Computed values

Within RPA, on RPBE's structures, a Sn2CuSb3(110) slab in Cc (sites: 1) is found to have a nitrogen adsorption energy in the random phase approximation of 1.19 eV.